We ran rev-vdW-DF2 on Si2H6* on Si-terminated t-MoSi2(112) (remark: this method missed its lab check) and found that its adsorbate binding energy (negative = attractive) is -0.39 eV and its E_f (vs. SiH4(g), H2(g)) is -0.28 eV.
When MeCHO adsorbed on hydroxylated anatase TiO2(001), with 4.7 terminal OH per nm² (coverage 0.78 per nm², intact) is calculated with RPBE-D3//r2SCAN+rVV10 (remark: not checked against measurements; the real surface's reconstruction is left out; at best metastable, as a reacted form is lower in r2SCAN+rVV10), the electronic adsorption energy ΔE_ads, exothermic negative is -0.43 eV.